Computed values

We ran HSE06+BSE on FK3O4Se (space group I4/mcm, No. 140) and found that its binding energy of the lowest direct exciton is 2.596 eV, its energy of the lowest bright exciton is 5.321 eV and its refractive index at 589 nm with excitons is 1.605.
Experimentally, Nb2O5 (B, C2/c) has a refractive index of 2.64 (at 632.8 nm). We ran G0W0+BSE on Nb2O5 (space group P-1) and found that its binding energy of the lowest direct exciton is 0.673 eV, its energy of the lowest bright exciton is 4.313 eV and its refractive index at 589 nm with excitons is 2.264.
We ran G0W0+BSE on 2H delafossite copper(I) aluminate (+2.4% axial strain along [11-20] at fixed cross-section) (remark: doubtful: the reference from which the result counts may be unsound) and found that its binding energy of the lowest direct exciton is 0.642 eV.
We ran HSE06+BSE on KNaTlPO4 (space group I-4) and found that its binding energy of the lowest direct exciton is 1.037 eV, its energy of the lowest bright exciton is 3.874 eV and its refractive index at 589 nm with excitons is 1.956.